Relaxed structures from a DFT study of CN adsorbed on Ru/Si-terminated CsCl-type RuSi(110) precovered with 14.4 Si per nm²

They can include metastable forms and reference structures, such as a clean host or a free molecule. Learned potentials proposed many of the starting structures, and made any amorphous part.

A slab (CNRu32Si46), relaxed in rev-vdW-DF2 with the first 32 atoms held:
80
Lattice="10.1525 0 0 -3.3842 9.5719 0 0 0 25" pbc="T T F"
Ru 0.846 1.196 6
Si 3.384 1.196 6
Ru 5.922 1.196 6
Si 8.46 1.196 6
Si 0 3.59 6
Ru 2.538 3.59 6
Si 5.076 3.59 6
Ru 7.614 3.59 6
Ru -0.846 5.982 6
Si 1.692 5.982 6
Ru 4.23 5.982 6
Si 6.768 5.982 6
Si -1.692 8.375 6
Ru 0.846 8.375 6
Si 3.384 8.375 6
Ru 5.922 8.375 6
Si 0 0 8.072
Ru 2.538 0 8.072
Si 5.076 0 8.072
Ru 7.614 0 8.072
Ru -0.846 2.393 8.072
Si 1.692 2.393 8.072
Ru 4.23 2.393 8.072
Si 6.768 2.393 8.072
Si -1.692 4.786 8.072
Ru 0.846 4.786 8.072
Si 3.384 4.786 8.072
Ru 5.922 4.786 8.072
Ru -2.538 7.179 8.072
Si 0 7.179 8.072
Ru 2.538 7.179 8.072
Si 5.076 7.179 8.072
Ru 0.82 1.225 10.148
Si 3.373 1.174 10.148
Ru 2.547 3.584 10.128
Ru 7.648 3.589 10.136
Ru 4.212 5.991 10.131
Si -1.712 8.341 10.128
Ru 0.868 8.379 10.1
Ru 5.928 8.366 10.136
Ru 5.949 1.21 10.177
Si 8.481 1.227 10.187
Si 5.05 3.548 10.151
Si 0.009 3.616 10.2
Ru -0.849 6.009 10.166
Si 1.708 6.016 10.165
Si 6.747 5.965 10.168
Si 3.397 8.406 10.164
Ru 5.861 4.695 12.133
Si 8.419 4.806 12.149
Ru -0.873 9.467 12.104
Si 1.68 2.429 12.162
Si 3.4 4.778 12.203
Ru 0.949 4.883 12.224
Si -0.004 7.163 12.243
Si 5.03 7.167 12.167
Ru 2.585 7.317 12.214
Si -3.338 9.566 12.164
Si 1.637 9.56 12.174
Ru 7.744 0.077 12.256
Ru 4.127 2.296 12.269
Si 6.773 2.381 12.252
Ru -0.803 2.506 12.303
Ru 7.506 7.128 12.305
Si 0.588 1.407 14.265
Si 6.761 0.831 14.444
Si 3.621 6.561 14.391
Si 5.771 9.151 14.422
Si 2.89 2.126 14.502
Si 8.707 3.703 14.527
Si 6.49 4.479 14.498
Si 2.245 4.58 14.523
Si 0.088 5.454 14.532
Si 6.191 6.819 14.513
Si 2.128 8.42 14.508
Si -0.164 9.207 14.454
Si 5.217 2.566 14.554
Si -1.48 7.271 14.558
C 9.146 2.018 15.129
N 8.317 0.958 15.352

A slab (CNRu32Si46), relaxed in rev-vdW-DF2 with the first 32 atoms held:
80
Lattice="10.1525 0 0 -3.3842 9.5719 0 0 0 25" pbc="T T F"
Ru 0.846 1.196 6
Si 3.384 1.196 6
Ru 5.922 1.196 6
Si 8.46 1.196 6
Si 0 3.59 6
Ru 2.538 3.59 6
Si 5.076 3.59 6
Ru 7.614 3.59 6
Ru -0.846 5.982 6
Si 1.692 5.982 6
Ru 4.23 5.982 6
Si 6.768 5.982 6
Si -1.692 8.375 6
Ru 0.846 8.375 6
Si 3.384 8.375 6
Ru 5.922 8.375 6
Si 0 0 8.072
Ru 2.538 0 8.072
Si 5.076 0 8.072
Ru 7.614 0 8.072
Ru -0.846 2.393 8.072
Si 1.692 2.393 8.072
Ru 4.23 2.393 8.072
Si 6.768 2.393 8.072
Si -1.692 4.786 8.072
Ru 0.846 4.786 8.072
Si 3.384 4.786 8.072
Ru 5.922 4.786 8.072
Ru -2.538 7.179 8.072
Si 0 7.179 8.072
Ru 2.538 7.179 8.072
Si 5.076 7.179 8.072
Si 3.417 1.235 10.134
Ru 2.538 3.587 10.124
Si 5.101 3.623 10.134
Ru 7.611 3.575 10.122
Ru 4.215 5.986 10.137
Si 3.362 8.329 10.148
Si -1.675 8.406 10.143
Ru 0.836 8.368 10.122
Ru 5.935 8.369 10.121
Si 8.43 1.149 10.176
Ru 0.84 1.198 10.155
Ru 5.913 1.186 10.151
Si -0.021 3.543 10.168
Si 1.661 5.934 10.169
Ru -0.862 5.975 10.165
Si 6.788 6.009 10.157
Si 0.02 0.044 12.219
Ru 2.643 0.138 12.2
Ru 9.139 2.263 12.229
Si 1.703 2.372 12.197
Si 6.713 2.438 12.183
Ru 4.295 2.556 12.208
Ru 0.776 4.602 12.218
Si -1.658 4.721 12.186
Si 3.417 4.82 12.208
Ru 6.026 4.935 12.173
Ru 2.389 7.044 12.209
Si -0.044 7.227 12.156
Si 5.084 7.15 12.186
Ru -2.483 7.353 12.245
Ru 4.165 9.378 12.189
Si 1.738 9.527 12.176
Si 7.5 5.81 14.215
Si 4.132 1.075 14.266
Si 6.429 0.282 14.405
Si -0.355 4.992 14.447
Si 3.246 6.139 14.44
Si 0.989 6.919 14.418
Si -0.163 1.374 14.453
Si 7.751 2.229 14.471
Si 1.281 3.296 14.505
Si 3.876 3.615 14.461
Si 4.593 8.093 14.474
Si 7.109 8.364 14.506
Si -0.637 8.734 14.489
Si 6.22 4.022 15.08
C 6.276 4.237 16.929
N 6.284 4.383 18.087

A slab (CNRu32Si46), relaxed in rev-vdW-DF2 with the first 32 atoms held:
80
Lattice="10.1525 0 0 -3.3842 9.5719 0 0 0 25" pbc="T T F"
Ru 0.846 1.196 6
Si 3.384 1.196 6
Ru 5.922 1.196 6
Si 8.46 1.196 6
Si 0 3.59 6
Ru 2.538 3.59 6
Si 5.076 3.59 6
Ru 7.614 3.59 6
Ru -0.846 5.982 6
Si 1.692 5.982 6
Ru 4.23 5.982 6
Si 6.768 5.982 6
Si -1.692 8.375 6
Ru 0.846 8.375 6
Si 3.384 8.375 6
Ru 5.922 8.375 6
Si 0 0 8.072
Ru 2.538 0 8.072
Si 5.076 0 8.072
Ru 7.614 0 8.072
Ru -0.846 2.393 8.072
Si 1.692 2.393 8.072
Ru 4.23 2.393 8.072
Si 6.768 2.393 8.072
Si -1.692 4.786 8.072
Ru 0.846 4.786 8.072
Si 3.384 4.786 8.072
Ru 5.922 4.786 8.072
Ru -2.538 7.179 8.072
Si 0 7.179 8.072
Ru 2.538 7.179 8.072
Si 5.076 7.179 8.072
Ru 0.84 1.208 10.111
Si 3.381 1.18 10.142
Ru 5.931 1.209 10.138
Si 8.472 1.209 10.122
Ru 7.63 3.598 10.131
Si -1.722 8.349 10.142
Ru 0.852 8.38 10.134
Ru 5.915 8.361 10.121
Si 0.012 3.618 10.158
Ru 2.539 3.611 10.152
Si 5.069 3.561 10.15
Si 6.748 5.947 10.154
Ru -0.83 5.987 10.169
Si 1.706 6.011 10.18
Ru 4.231 5.973 10.157
Si 3.392 8.405 10.164
Si 1.746 2.414 12.128
Ru -0.918 9.539 12.141
Si 6.762 9.555 12.148
Ru 7.702 0.097 12.194
Ru 4.206 2.309 12.24
Si 6.851 2.385 12.207
Ru -0.753 2.479 12.172
Ru 5.912 4.69 12.199
Ru 7.536 7.12 12.217
Si -0.088 7.187 12.221
Si 5.031 7.192 12.181
Ru 2.588 7.274 12.22
Si 1.663 9.557 12.204
Si 3.406 4.791 12.274
Si 8.431 4.793 12.266
Ru 0.914 4.866 12.309
Si 0.632 1.425 14.223
Si -0.33 3.642 14.238
Si 6.825 0.815 14.447
Si 5.49 2.801 14.407
Si 3.571 6.491 14.414
Si 3.082 2.19 14.467
Si 6.725 4.817 14.538
Si 0.642 6.345 14.503
Si 6.018 7.106 14.464
Si -1.736 7.551 14.515
Si 2.064 8.38 14.517
Si -0.179 9.325 14.468
Si 5.573 9.493 14.486
Si 2.058 4.452 14.58
C -1.588 4.864 14.895
N -0.999 6.058 15.262

A slab (CNRu32Si46), relaxed in rev-vdW-DF2 with the first 32 atoms held:
80
Lattice="10.1525 0 0 -3.3842 9.5719 0 0 0 25" pbc="T T F"
Ru 0.846 1.196 6
Si 3.384 1.196 6
Ru 5.922 1.196 6
Si 8.46 1.196 6
Si 0 3.59 6
Ru 2.538 3.59 6
Si 5.076 3.59 6
Ru 7.614 3.59 6
Ru -0.846 5.982 6
Si 1.692 5.982 6
Ru 4.23 5.982 6
Si 6.768 5.982 6
Si -1.692 8.375 6
Ru 0.846 8.375 6
Si 3.384 8.375 6
Ru 5.922 8.375 6
Si 0 0 8.072
Ru 2.538 0 8.072
Si 5.076 0 8.072
Ru 7.614 0 8.072
Ru -0.846 2.393 8.072
Si 1.692 2.393 8.072
Ru 4.23 2.393 8.072
Si 6.768 2.393 8.072
Si -1.692 4.786 8.072
Ru 0.846 4.786 8.072
Si 3.384 4.786 8.072
Ru 5.922 4.786 8.072
Ru -2.538 7.179 8.072
Si 0 7.179 8.072
Ru 2.538 7.179 8.072
Si 5.076 7.179 8.072
Si 3.404 1.219 10.126
Si 5.081 3.609 10.132
Ru 7.602 3.584 10.123
Si 1.667 5.934 10.14
Ru 4.266 5.974 10.128
Si 6.794 6.011 10.12
Ru 0.824 8.381 10.12
Ru 0.851 1.197 10.161
Ru 5.899 1.199 10.16
Si 8.441 1.154 10.175
Si -0.026 3.543 10.172
Ru 2.545 3.593 10.153
Ru -0.863 5.984 10.151
Si 3.372 8.338 10.153
Si -1.668 8.392 10.154
Ru 5.943 8.38 10.158
Si 6.721 2.426 12.109
Ru 2.428 7.061 12.112
Ru 2.616 0.144 12.221
Ru 9.137 2.276 12.224
Si 1.71 2.377 12.182
Ru 0.742 4.643 12.214
Si -1.68 4.752 12.164
Si 3.406 4.831 12.226
Ru 6.007 4.932 12.209
Si 0.04 7.109 12.193
Si 5.105 7.169 12.177
Ru 4.14 9.423 12.214
Si 1.69 9.487 12.184
Si 0.015 0.024 12.259
Ru 4.286 2.552 12.292
Ru -2.431 7.325 12.292
Si 3.9 0.925 14.281
Si 5.876 3.627 14.338
Si 7.304 5.633 14.286
Si -0.9 8.397 14.297
Si 6.22 0.052 14.438
Si 7.634 1.922 14.359
Si 0.986 3.111 14.418
Si -0.498 4.908 14.428
Si 2.814 6.041 14.393
Si 4.346 7.833 14.427
Si -0.291 1.14 14.5
Si 3.474 3.449 14.546
Si 6.891 8.061 14.578
Si 0.664 6.793 15.179
C 0.587 7.018 17.021
N 0.584 7.179 18.176

A slab (CNRu32Si46), relaxed in rev-vdW-DF2 with the first 32 atoms held:
80
Lattice="10.1525 0 0 -3.3842 9.5719 0 0 0 25" pbc="T T F"
Ru 0.846 1.196 6
Si 3.384 1.196 6
Ru 5.922 1.196 6
Si 8.46 1.196 6
Si 0 3.59 6
Ru 2.538 3.59 6
Si 5.076 3.59 6
Ru 7.614 3.59 6
Ru -0.846 5.982 6
Si 1.692 5.982 6
Ru 4.23 5.982 6
Si 6.768 5.982 6
Si -1.692 8.375 6
Ru 0.846 8.375 6
Si 3.384 8.375 6
Ru 5.922 8.375 6
Si 0 0 8.072
Ru 2.538 0 8.072
Si 5.076 0 8.072
Ru 7.614 0 8.072
Ru -0.846 2.393 8.072
Si 1.692 2.393 8.072
Ru 4.23 2.393 8.072
Si 6.768 2.393 8.072
Si -1.692 4.786 8.072
Ru 0.846 4.786 8.072
Si 3.384 4.786 8.072
Ru 5.922 4.786 8.072
Ru -2.538 7.179 8.072
Si 0 7.179 8.072
Ru 2.538 7.179 8.072
Si 5.076 7.179 8.072
Si 3.366 1.186 10.134
Ru 5.906 1.212 10.126
Si 8.493 1.22 10.149
Si 5.063 3.566 10.131
Ru 7.62 3.597 10.134
Ru 4.239 5.977 10.15
Si 6.755 5.977 10.148
Ru 0.833 8.38 10.121
Si 3.407 8.393 10.139
Ru 5.927 8.372 10.138
Ru 0.849 1.198 10.159
Si 0.029 3.609 10.187
Ru 2.542 3.589 10.15
Ru -0.843 5.989 10.162
Si 1.722 6.007 10.171
Si -1.72 8.354 10.153
Si 5.034 0.013 12.091
Si 6.805 2.388 12.138
Si 8.43 4.811 12.138
Ru 7.692 0.101 12.16
Ru 4.183 2.305 12.244
Si 1.708 2.356 12.228
Ru -0.797 2.532 12.242
Ru 5.865 4.708 12.217
Si 3.434 4.763 12.166
Ru 0.969 4.894 12.241
Ru 7.552 7.115 12.248
Si 0.062 7.175 12.177
Si 5.099 7.178 12.237
Ru 2.603 7.346 12.189
Ru -0.928 9.489 12.222
Si 10.132 0.033 12.271
Si 3.739 0.372 14.348
Si 5.683 3.104 14.311
Si -1.104 7.99 14.308
Si 2.622 8.983 14.279
Si 7.474 1.289 14.351
Si 0.572 2.182 14.416
Si -0.909 4.062 14.373
Si 7.04 5.144 14.369
Si 2.549 5.166 14.428
Si 3.956 7.051 14.446
Si 3.208 2.714 14.535
Si 0.375 6.028 14.469
Si 6.611 7.529 14.524
Si 9.507 0.305 15.203
C 9.576 0.229 17.06
N 9.594 0.157 18.224
